Simulation summary

pristine monoclinic ZrO$_{2}$(001), surface Zr atom (bonded to 6 O; 0.9 Å below the adsorbate-free surface's top heavy atom) beside reacted SiMe3Cl (split into C3H9Si (on O) and Cl (on Zr)), coverage 0.93 × 10¹⁴ cm⁻²
functional: r²SCAN+rVV10
remark: the surface is metastable, as it has a lower form; other products may be lower
Zr-O bond length (min): 2.04 angstrom
longest Zr–O bond: 2.29 angstrom